{"formula": "a 4-layer stack of InSe in AbbA CaaC BccB CbbC stacking", "case": "sites lettered from the bottom, anions in capitals", "xc": "HSE06 on r²SCAN+rVV10 geometries", "remark": "not checked against measurements", "calculated band gap [eV]": 1.51}
{"formula": "neutral B atom interacting with a neutral Ge atom in vacuum", "case": "lowest-lying state found, central collision (b = 0), energy in the centre-of-mass frame", "xc": "scalar-relativistic Hartree-Fock", "remark": "not checked against measurements", "minimum interatomic separation R_min in a collision at 1000 eV [angstrom]": 0.3391, "minimum interatomic separation R_min in a collision at 3000 eV [angstrom]": 0.2055}
{"formula": "Au", "sg": "Fm-3m", "case": "in tension along [111], other stresses relaxed", "xc": "r2SCAN", "remark": "past the first instability in r2SCAN", "strain energy at 7.5% tensile strain [meV/atom]": 20.6, "strain energy at 10% tensile strain [meV/atom]": 35.3, "strain energy at 12.5% tensile strain [meV/atom]": 52.2, "strain energy at 15% tensile strain [meV/atom]": 70.6, "strain energy at 16.7% tensile strain [meV/atom]": 83.7, "strain energy at 17.5% tensile strain [meV/atom]": 89.6}
{"formula": "bare NiSi(010), in the setting Pnma, whose b is the shortest axis", "case": "surface Ni atom (bonded to 5 Si, and to Al of the adsorbate; 0.1 Å below the adsorbate-free surface's top heavy atom) beside reacted AlMe3 (split into C2H6Al (on Ni and Si) and CH3 (on Si)), coverage 0.89 per nm²", "xc": "r²SCAN ΔSCF on r²SCAN+rVV10 geometries", "remark": "its lab check passed, but had no case like this; the thin slab distorts; the surface is metastable, as it has a lower form; other products may be lower", "EB(Ni 2p3/2) − EB(substrate Ni 2p3/2) [eV]": -0.59, "initial-state Ni 2p3/2 chemical shift referenced to the substrate signal [eV]": -0.65, "final-state term of ΔEB(Ni 2p3/2) relative to the substrate peak [eV]": 0.06}
{"formula": "aqueous ligand exchange [Zn(H2O)6]²⁺ + I⁻ → [ZnI(H2O)5]⁺ + H2O", "xc": "PBE0-D3(BJ)/SMD//B3LYP-D4 with 12 explicit outer waters", "remark": "the same calculation in ωB97M-V/SMD missed its lab check; the method's mean absolute error on like measurements is 2.2 log units", "binding constant expressed as log10 K at 25 °C": 0.2}
{"formula": "IGZO (InGaZnO4)", "sg": "P2/m", "case": "Si–vacancy complex (Si_Ga–Vac_O), ordered cation arrangement, at the O site with 1 Ga and 3 In nearest neighbours, mean distance 2.15 Å, net magnetization 1 μB in charge state +2 and 0 μB in charge state +1, metastable structure in charge state +1", "xc": "HSE06", "remark": "one charge is never the lowest (negative U); the pair isn't bound at some charges", "ΔQ (+2/+1) [amu^½ Å]": 3.83, "largest atom displacement on changing charge state, +2/+1 [angstrom]": 0.21}
{"formula": "surface reaction CCHC(ads) → CHC(ads) + C(ads) on the Si/Ti-terminated (131) face of C54-TiSi2 (lattice parameters a < b < c)", "xc": "rev-vdW-DF2", "remark": "not checked against measurements; the surface itself rearranges", "ΔE_rxn (species adsorbed separately) [eV]": 0.67}
{"formula": "dissociation of AsO2 into AsO and O in the gas phase", "xc": "CCSD(T)//ωB97X-D3(BJ)", "remark": "not checked against measurements", "BDE(0 K) [eV]": 3.63}
{"formula": "C segregated at the Σ5 (310)[001] symmetric tilt grain boundary in fcc Cu", "case": "1 solute atom per 0.81 nm²", "xc": "r2SCAN", "remark": "this method missed its lab check", "solute trapping energy at the most stable trap site relative to an interstitial site in bulk Cu, negative if trapped [eV]": -0.96}
{"formula": "gas-phase reaction MoH2Cp2 + Si(OH)2(OSiH3)2 → MoH(OSi(OH)(OSiH3)2)Cp2 + H2", "case": "second reactant: a molecular model of a geminal silanol; surface modeled: silica", "xc": "r²SCAN-D4//ωB97X-D3(BJ)", "remark": "not checked against measurements", "enthalpy of reaction at 298 K [kJ/mol]": -19.6}
{"formula": "HZO (HfZrO4)", "sg": "Pc", "case": "F dopant on an O site, ordered alloy, ground-state structure in each charge state", "xc": "r2SCAN", "remark": "one charge would lose its carrier to a band; not checked against measurements", "charge-state transition level (0/-) referenced to the VBM [eV]": 4.52, "pressure coefficient of the (0/-1) transition level relative to the valence band maximum [meV/GPa]": 12, "linear pressure coefficient of E_CBM − ε(0/-1) [meV/GPa]": 1}
{"formula": "Re(0001) with 1.0 Cl per nm² on its terrace", "case": "etch step *ReCl4 + *Cl → ReCl5(g) (the Re is an adatom, and takes Cl from the terrace), 1.05 nm² cell", "xc": "RPBE//r²SCAN+rVV10", "remark": "not checked against measurements; a structure isn't fully relaxed; the open-shell product is less sure", "product desorption energy from the most stable adsorption geometry found [eV]": 3.06}
{"formula": "substrate-free film of 6 cation layers cut parallel to (10-10) from a wurtzite-type AlN crystal (P63mc)", "case": "2×1 slab model with a 31 Å² cross section, 3 H2O added to each of its two faces", "xc": "r²SCAN+rVV10", "remark": "not checked against measurements", "Bader partial charge averaged over surface oxygen atoms bridging 3 cations [e]": -1.69, "mean surface M–(μ_1-OH) distance [angstrom]": 1.70, "net Bader charge averaged over surface OH units each bonded to 1 metal ion [e]": -0.85}
{"formula": "reaction SiH(SiH3)F-SiH3 + H2O (Si-Si cleavage, aqueous, Si cluster model)", "case": "associative reaction in pure water with 3 more waters included explicitly", "xc": "ωB97M-V/SMD//B3LYP-D4", "remark": "this method missed its lab check", "maximum Gibbs energy rise from the reactants or any minimum to a later transition state at 25 °C [kJ/mol]": 91.3, "log10 of the pseudo-first-order Eyring rate constant per bond in s⁻¹ at 25 °C in pure water": -3.2}
{"formula": "Hf0.5Zr0.5O2 (Pca2₁) doped with Ti at 6.25% of the cation sublattice", "case": "on a (001) polar-phase template at -3% epitaxial strain, in its own energetically favored orientation, one Hf15Zr15Ti2O64 quasirandom configuration", "xc": "HSE06 on r²SCAN+rVV10 geometries", "remark": "not checked against measurements", "highest occupied electronic level measured from that of the polar Pca2_1 film, with energies lined up at the anions [eV]": -0.11, "conduction band minimum relative to that of the polar Pca21 film (aligned at the anions) [eV]": -0.10}
{"formula": "reaction Ir(cod)* + O* → Ir* + cyclo[CH(O)CH2CH2CHCHCH2CH2CH]* on Ir(111)", "case": "cod: 1,5-cyclooctadiene", "xc": "RPBE//rev-vdW-DF2", "remark": "only an estimate, as no saddle converged", "transition-state energy relative to the separately adsorbed reactants [eV]": 3.92}